Simulation summary

non-crystalline SiO2 carrying 4.1 OH per nm² of surface, C atom (in C2H5S; bonded to 2 H, C and S) of the adsorbed product of the step OH* + EtSH → SEt* + H2O, surface coverage 0.69 nm⁻² by HSE06 ΔSCF on r2SCAN+rVV10 geometries (remark: its lab check passed, but had no case like this; one small patch, and a learned potential made the glass; the surface is metastable, as it has a lower form; the product may have lower forms) => C 1s binding energy (referenced to the vacuum level of the adsorbate-free surface, calibrated to one measured line) 291.22 eV
bare Ru(0001), C atom (bonded to H and 2 C) of intact adsorbed pyridine, coverage 0.99 per nm² by r2SCAN ΔSCF on r2SCAN+rVV10 geometries (remark: its lab check passed, but had no case like this) => C 1s core-level binding energy relative to EF (calibrated against one experimental peak) 284.54 eV
Ir(111), with a quarter layer of O in fcc hollows (2×2), C atom (bonded to 3 H and Si; C-Si 1.86 Å; one of 5 alike) of intact adsorbed SiMe3(NHSiMe3), coverage 0.98 per nm² by RPBE ΔSCF on r2SCAN+rVV10 geometries (remark: its lab check passed, but had no case like this) => C 1s core-level binding energy relative to EF (calibrated against one experimental peak) 283.63 eV
hydroxyl-terminated α-Al2O3(0001) at a bridging OH coverage of 15.3 nm⁻², C atom (in C2H6Al; bonded to 3 H and Al; one of 2 alike) of the adsorbed product of the step O-SiMe3* + AlMe3 → O-AlMe2* + SiMe4 (earlier: SiMe3(NMe2) binds at O-H and loses NMe2 as HNMe2), surface coverage 0.73 nm⁻² by HSE06 ΔSCF on r2SCAN+rVV10 geometries (remark: its lab check passed, but had no case like this; the product may have lower forms) => C 1s binding energy (referenced to the vacuum level of the adsorbate-free surface, calibrated to one measured line) 287.63 eV
surface-hydroxylated m-HfO2(-111) (2.3 OH_t and 2.3 OH_br per nm²), C atom (in C8H8O2Ru; bonded to O and Ru; one of 2 alike) of the adsorbed product of the step Ru(chd)(CO)3 → Ru(chd)(CO)2* + CO (chd = 1,3-cyclohexadiene), surface coverage 0.76 nm⁻² by PBEsol ΔSCF on r2SCAN+rVV10 geometries (remark: its lab check passed, but had no case like this; the product may have lower forms) => C 1s binding energy (referenced to the vacuum level of the adsorbate-free surface, calibrated to one measured line) 291.84 eV
clean Si(100)-p(2×2) surface with asymmetric dimers, C atom (bonded to 3 H and N; one of 2 alike) of intact adsorbed HNMe2, surface coverage 0.85 nm⁻² by HSE06 ΔSCF on r2SCAN+rVV10 geometries => C 1s binding energy (referenced to the vacuum level of the adsorbate-free surface, calibrated to one measured line) 291.51 eV
Mo(110) (clean surface), C atom (bonded to H, 2 C and Co; one of 5 alike) of intact adsorbed CoCp(CO)2, surface coverage 0.89 nm⁻² by RPBE ΔSCF on r2SCAN+rVV10 geometries (remark: its lab check passed, but had no case like this) => C 1s core-level binding energy relative to EF (calibrated against one experimental peak) 284.55 eV
β-Si3N4(0001) (6.0 NH2/nm², 6.0 NH/nm²), C atom (in C10H24MoN3; bonded to N and 3 C; one of 2 alike) of the adsorbed product of the step N-H* + Mo(NtBu)2(NMe2)2 → N-Mo(NtBu)2(NMe2)* + HNMe2, surface coverage 0.67 nm⁻² by r2SCAN ΔSCF on r2SCAN+rVV10 geometries (remark: its lab check passed, but had no case like this; the product may have lower forms) => C 1s binding energy (referenced to the vacuum level of the adsorbate-free surface, calibrated to one measured line) 290.21 eV